First-principles data

r2SCAN molecular dynamics predicts that one impact of a neutral 15 eV Ar atom on pristine Ru(0001) (incident along the normal, aimed at a point 0.1 Å from the middle of the widest gap between the top atoms, on a line that passes 1.46 Å from Ru at the top and 1.58 Å from Ru at the top, slab at 0 K) (remark: one trajectory, not a mean) has a deepest penetration of the argon projectile beneath the uppermost slab atom (negative if it stays above that atom) of -0.79 Å, a shortest distance reached between the projectile and any ruthenium atom of 1.83 Å and a highest single-atom ruthenium recoil energy in the target of 2.26 eV.

r2SCAN molecular dynamics predicts that one impact of a neutral 30 eV Ar atom on (0001)-oriented graphite (incident along the normal, aimed at a point 0.1 Å from the middle of the widest gap between the top atoms, on a line that passes 1.32 Å from C at the top and 1.36 Å from C at the top, slab at 0 K) (remark: one trajectory, not a mean) has a deepest penetration of the argon projectile beneath the uppermost slab atom (negative if it stays above that atom) of -0.77 Å, a shortest distance reached between the projectile and any carbon atom of 1.87 Å and a highest single-atom carbon recoil energy in the target of 2.47 eV.